Calculated properties

Cu2NaO3 (space group Pmmn) (spin-orbit: if heavy) was studied in phonons alone in r2SCAN, at 300 K, where its electron-phonon resistivity ρ_e-ph at T = 300 K equals 22.11 μΩ·cm and its electron mean free path λ at 300 K (r2SCAN, with any SOC correction) equals 8.1 nm. B4CTi2Zr (space group R-3m) (spin-orbit: if heavy) was studied in phonons alone in r2SCAN, at 300 K, where its electron-phonon resistivity ρ_e-ph at T = 300 K equals 6.60 μΩ·cm and its electron mean free path λ at 300 K (r2SCAN, with any SOC correction) equals 41.1 nm. Ti2SnB (space group P63/mmc) (spin-orbit: if heavy) was studied in the Boltzmann equation for a metal (on r2SCAN's electron-phonon coupling, with PBEsol's spin-orbit correction), where its electron-phonon resistivity ρ_e-ph at T = 300 K equals 14.09 μΩ·cm, its minimum over directions of the phonon-limited resistivity ρ at 300 K (r2SCAN, with SOC correction if any) equals 10.91 μΩ·cm, its ratio of worst-direction to best-direction resistivity in r2SCAN, after any SOC correction equals 3.10, its electron mean free path λ at 300 K (r2SCAN, with any SOC correction) equals 12.5 nm, its electron transport relaxation time τ_tr at 300 K (Drude model, r2SCAN, incl. any SOC correction) equals 22.6 fs and its r2SCAN resistivity of a square wire of width 8 nm at 300 K, including any spin-orbit correction equals 22.2 μΩ·cm. Within phonons alone in r2SCAN, at 300 K, Al6YZr (space group P4/mmm) (spin-orbit: if heavy) is found to have an electron-phonon resistivity ρ_e-ph at T = 300 K of 11.17 μΩ·cm and an electron mean free path λ at 300 K (r2SCAN, with any SOC correction) of 13.9 nm. Within the Boltzmann equation for a metal (on r2SCAN's electron-phonon coupling, with PBEsol's spin-orbit correction), As4PbSn3 (space group Cmmm) (spin-orbit: if heavy) is found to have an electron-phonon resistivity ρ_e-ph at T = 300 K of 16.57 μΩ·cm, a minimum over directions of the phonon-limited resistivity ρ at 300 K (r2SCAN, with SOC correction if any) of 16.24 μΩ·cm, a ratio of worst-direction to best-direction resistivity in r2SCAN, after any SOC correction of 1.04, an electron mean free path λ at 300 K (r2SCAN, with any SOC correction) of 7.9 nm, an electron transport relaxation time τ_tr at 300 K (Drude model, r2SCAN, incl. any SOC correction) of 6.4 fs and a r2SCAN resistivity of a square wire of width 8 nm at 300 K, including any spin-orbit correction of 25.3 μΩ·cm. Within the Boltzmann equation for a metal (on r2SCAN's electron-phonon coupling, with PBEsol's spin-orbit correction), Ir2Si (space group Fm-3m) (spin-orbit: if heavy) is found to have an electron-phonon resistivity ρ_e-ph at T = 300 K of 9.06 μΩ·cm, a minimum over directions of the phonon-limited resistivity ρ at 300 K (r2SCAN, with SOC correction if any) of 9.06 μΩ·cm, a ratio of worst-direction to best-direction resistivity in r2SCAN, after any SOC correction of 1.00, an electron mean free path λ at 300 K (r2SCAN, with any SOC correction) of 6.6 nm, an electron transport relaxation time τ_tr at 300 K (Drude model, r2SCAN, incl. any SOC correction) of 7.9 fs and a r2SCAN resistivity of a square wire of width 8 nm at 300 K, including any spin-orbit correction of 15.2 μΩ·cm. N4Sc3Ti (space group Cmmm) (spin-orbit: if heavy) was studied in phonons alone in r2SCAN, at 300 K, where its electron-phonon resistivity ρ_e-ph at T = 300 K equals 14.89 μΩ·cm and its electron mean free path λ at 300 K (r2SCAN, with any SOC correction) equals 11.8 nm. Fe7Ge (space group Im-3m) was studied in phonons alone in PBEsol, with the spins held in order, at 300 K, where its electron-phonon resistivity ρ_e-ph at T = 300 K equals 28.96 μΩ·cm and its mean free path of conduction electrons at 300 K limited by lattice vibrations alone equals 4.8 nm. Within the Boltzmann equation for a metal (on r2SCAN's electron-phonon coupling, with PBEsol's spin-orbit correction), K2Mo3O12Re (space group R-3m) (spin-orbit: if heavy) is found to have an electron-phonon resistivity ρ_e-ph at T = 300 K of 17.20 μΩ·cm, a minimum over directions of the phonon-limited resistivity ρ at 300 K (r2SCAN, with SOC correction if any) of 12.95 μΩ·cm, a ratio of worst-direction to best-direction resistivity in r2SCAN, after any SOC correction of 3.86, an electron mean free path λ at 300 K (r2SCAN, with any SOC correction) of 16.2 nm, an electron transport relaxation time τ_tr at 300 K (Drude model, r2SCAN, incl. any SOC correction) of 21.9 fs and a r2SCAN resistivity of a square wire of width 8 nm at 300 K, including any spin-orbit correction of 33.3 μΩ·cm. Within phonons alone in PBEsol, with the spins held in order, at 300 K, Co4Ge2MnV (space group P4/mmm) is found to have an electron-phonon resistivity ρ_e-ph at T = 300 K of 73.19 μΩ·cm. Within phonons alone in r2SCAN, at 300 K, Be2CoNi (space group P4/mmm) (spin-orbit: if heavy) is found to have an electron-phonon resistivity ρ_e-ph at T = 300 K of 4.95 μΩ·cm and an electron mean free path λ at 300 K (r2SCAN, with any SOC correction) of 19.6 nm. Within the Boltzmann equation for a metal (on r2SCAN's electron-phonon coupling, with PBEsol's spin-orbit correction), LaYSbTe (space group R3m) (spin-orbit: if heavy) is found to have an electron-phonon resistivity ρ_e-ph at T = 300 K of 22.49 μΩ·cm, a minimum over directions of the phonon-limited resistivity ρ at 300 K (r2SCAN, with SOC correction if any) of 21.95 μΩ·cm, a ratio of worst-direction to best-direction resistivity in r2SCAN, after any SOC correction of 1.04, an electron mean free path λ at 300 K (r2SCAN, with any SOC correction) of 9.4 nm, an electron transport relaxation time τ_tr at 300 K (Drude model, r2SCAN, incl. any SOC correction) of 13.3 fs and a r2SCAN resistivity of a square wire of width 8 nm at 300 K, including any spin-orbit correction of 51.2 μΩ·cm. Within phonons alone in r2SCAN, at 300 K, MgCoB4 (space group Cmmm) (spin-orbit: if heavy) is found to have an electron-phonon resistivity ρ_e-ph at T = 300 K of 20.90 μΩ·cm and an electron mean free path λ at 300 K (r2SCAN, with any SOC correction) of 18.6 nm. Within phonons alone in PBEsol, with the spins held in order, at 300 K, Co23B6 (space group Fm-3m) is found to have an electron-phonon resistivity ρ_e-ph at T = 300 K of 25.00 μΩ·cm and a mean free path of conduction electrons at 300 K limited by lattice vibrations alone of 13.2 nm. Within the Boltzmann equation for a metal (on r2SCAN's electron-phonon coupling, with PBEsol's spin-orbit correction), Al6LuSc (space group Fm-3m) (spin-orbit: if heavy) is found to have an electron-phonon resistivity ρ_e-ph at T = 300 K of 6.67 μΩ·cm, a minimum over directions of the phonon-limited resistivity ρ at 300 K (r2SCAN, with SOC correction if any) of 6.67 μΩ·cm, a ratio of worst-direction to best-direction resistivity in r2SCAN, after any SOC correction of 1.00, an electron mean free path λ at 300 K (r2SCAN, with any SOC correction) of 21.5 nm, an electron transport relaxation time τ_tr at 300 K (Drude model, r2SCAN, incl. any SOC correction) of 20.6 fs and a r2SCAN resistivity of a square wire of width 8 nm at 300 K, including any spin-orbit correction of 27.0 μΩ·cm. Within phonons alone in r2SCAN, at 300 K, In2Ni3S2 (space group R-3m) (spin-orbit: if heavy) is found to have an electron-phonon resistivity ρ_e-ph at T = 300 K of 24.88 μΩ·cm and an electron mean free path λ at 300 K (r2SCAN, with any SOC correction) of 8.7 nm. Within phonons alone in PBEsol, with the spins held in order, at 300 K, Mn2Ni4Sb4TaZr (space group I-4) is found to have an electron-phonon resistivity ρ_e-ph at T = 300 K of 48.92 μΩ·cm and a mean free path of conduction electrons at 300 K limited by lattice vibrations alone of 8.0 nm. Rh3In3Ge4 (space group Im-3m) (spin-orbit: if heavy) was studied in phonons alone in r2SCAN, at 300 K, where its electron-phonon resistivity ρ_e-ph at T = 300 K equals 33.91 μΩ·cm and its electron mean free path λ at 300 K (r2SCAN, with any SOC correction) equals 8.0 nm. C3CaGa (space group R-3m) (spin-orbit: if heavy) was studied in phonons alone in r2SCAN, at 300 K, where its electron-phonon resistivity ρ_e-ph at T = 300 K equals 11.72 μΩ·cm and its electron mean free path λ at 300 K (r2SCAN, with any SOC correction) equals 20.9 nm. Within the Boltzmann equation for a metal (on r2SCAN's electron-phonon coupling, with PBEsol's spin-orbit correction), CTi2Tl (space group P6_3/mmc) (spin-orbit: if heavy) is found to have an electron-phonon resistivity ρ_e-ph at T = 300 K of 13.53 μΩ·cm, a minimum over directions of the phonon-limited resistivity ρ at 300 K (r2SCAN, with SOC correction if any) of 9.80 μΩ·cm, a ratio of worst-direction to best-direction resistivity in r2SCAN, after any SOC correction of 5.77, an electron mean free path λ at 300 K (r2SCAN, with any SOC correction) of 16.7 nm, an electron transport relaxation time τ_tr at 300 K (Drude model, r2SCAN, incl. any SOC correction) of 30.2 fs and a r2SCAN resistivity of a square wire of width 8 nm at 300 K, including any spin-orbit correction of 21.3 μΩ·cm. KMn7O12 (space group Im-3) was studied in phonons alone in PBEsol, with the spins held in order, at 300 K, where its electron-phonon resistivity ρ_e-ph at T = 300 K equals 111.38 μΩ·cm. CaCo2 (space group Fd-3m) was studied in phonons alone in PBEsol, with the spins held in order, at 300 K, where its electron-phonon resistivity ρ_e-ph at T = 300 K equals 36.17 μΩ·cm and its mean free path of conduction electrons at 300 K limited by lattice vibrations alone equals 7.2 nm. Ga5Ta2Zn (space group P-4m2) (spin-orbit: if heavy) was studied in the Boltzmann equation for a metal (on r2SCAN's electron-phonon coupling, with PBEsol's spin-orbit correction), where its electron-phonon resistivity ρ_e-ph at T = 300 K equals 17.28 μΩ·cm, its minimum over directions of the phonon-limited resistivity ρ at 300 K (r2SCAN, with SOC correction if any) equals 15.69 μΩ·cm, its ratio of worst-direction to best-direction resistivity in r2SCAN, after any SOC correction equals 1.38, its electron mean free path λ at 300 K (r2SCAN, with any SOC correction) equals 17.9 nm, its electron transport relaxation time τ_tr at 300 K (Drude model, r2SCAN, incl. any SOC correction) equals 24.4 fs and its r2SCAN resistivity of a square wire of width 8 nm at 300 K, including any spin-orbit correction equals 50.3 μΩ·cm. Au2Pd7Y3 (space group P4/mmm) (spin-orbit: if heavy) was studied in the Boltzmann equation for a metal (on r2SCAN's electron-phonon coupling, with PBEsol's spin-orbit correction), where its electron-phonon resistivity ρ_e-ph at T = 300 K equals 4.77 μΩ·cm, its minimum over directions of the phonon-limited resistivity ρ at 300 K (r2SCAN, with SOC correction if any) equals 4.69 μΩ·cm, its ratio of worst-direction to best-direction resistivity in r2SCAN, after any SOC correction equals 1.05, its electron mean free path λ at 300 K (r2SCAN, with any SOC correction) equals 67.5 nm, its electron transport relaxation time τ_tr at 300 K (Drude model, r2SCAN, incl. any SOC correction) equals 72.8 fs and its r2SCAN resistivity of a square wire of width 8 nm at 300 K, including any spin-orbit correction equals 19.6 μΩ·cm. Rh8ZnGeSi2 (space group Pm) (spin-orbit: if heavy) was studied in phonons alone in r2SCAN, at 300 K, where its electron-phonon resistivity ρ_e-ph at T = 300 K equals 56.39 μΩ·cm and its electron mean free path at 300 K equals 3.7 nm. Within the Boltzmann equation for a metal (on r2SCAN's electron-phonon coupling, with PBEsol's spin-orbit correction), NaCl-type SbSc (spin-orbit: if heavy) is found to have an electron-phonon resistivity ρ_e-ph at T = 300 K of 17.90 μΩ·cm, a minimum over directions of the phonon-limited resistivity ρ at 300 K (r2SCAN, with SOC correction if any) of 17.90 μΩ·cm, a ratio of worst-direction to best-direction resistivity in r2SCAN, after any SOC correction of 1.00, an electron mean free path λ at 300 K (r2SCAN, with any SOC correction) of 28.2 nm, an electron transport relaxation time τ_tr at 300 K (Drude model, r2SCAN, incl. any SOC correction) of 41.0 fs and a r2SCAN resistivity of a square wire of width 8 nm at 300 K, including any spin-orbit correction of 65.5 μΩ·cm.